First-principles data

HgPbMg2Se4 [#156] (3/3 superlattice) was studied in MS2, where its formation energy equals -0.76 eV per atom.
RbAuTe [Pmma] was studied in PET-OMat-S (machine-learned potential) (remark: doubtful: it relaxed to a cell whose proportions differ from the given one's by over 8%), where its formation energy equals -0.70 eV per atom.